Simulation summary

1. hydrogen interstitial in the subsurface region of NiAl(100) (Al-terminated), adsorbate density 10.6 H nm⁻² (7/cell), lowest-energy position of the weakest-bound atom for depths from 2.15 to 4.3 Å, remaining adsorbates on the surface: RPBE on rescaled rev-vdW-DF2 geometries (remark: the same calculation in rev-vdW-DF2 missed its lab check on pure metals) E − E(H on surface) 0.87 eV